DFT results

r²SCAN predicts that TaWSi4 (P6422) has an atomic volume of 14 Å³/atom. r2SCAN+rVV10 predicts that TaV2SbO10 (P21/c) has a density of 4.95 g/cm^3, an energy above the convex hull of competing phases of -7 meV atom⁻¹ and a cohesive energy of 5.97 eV/atom.